Computed values

According to diffusion Monte Carlo on cohesion (with LDA's fixed nodes), cubic LiBa2BrO6 (Fm-3m, #225) has a cohesive energy by diffusion Monte Carlo of 3.82 eV per atom.
At the r2SCAN+DMFT at 600 K with a fixed double counting, paramagnetic level, orthorhombic VCrMn4Ge2C2 (Amm2, #38) (double counting: fixed, bands: r2scan, kelvin: 600) shows a paramagnet's gap by DMFT of 0.0 eV, a lasting local moment by DMFT of 1.74 μB and an instantaneous local moment by DMFT of 2.53 μB.